Zr6AlO in R-3; DFT (r2SCAN); density of states within about 0.2 eV of the Fermi level: 0.810 states/eV per atom
Cu1 Fe2 Zr3(110) surface in P4/mmm, no. 123, 6.6 Å film; DFT (r2SCAN); density of states within about 0.2 eV of the Fermi level: 0.808 states/eV per atom